Calculated properties

We ran GGA-PBEsol on Ta_3 on clean RuAl(110) (lowest in energy among the flat-lying isomers) and found that its r_min(Ta-Ta) within the cluster is 3.18 Å, its shortest interatomic distance to Ru in the surface is 2.29 Å, its sum of the Bader charges of the cluster atoms is 0.85 e, its cluster net spin magnetic moment from Hirshfeld analysis is 0.2 Bohr magnetons and its E_adh, frozen free-cluster reference (positive = bound) is 19.85 eV.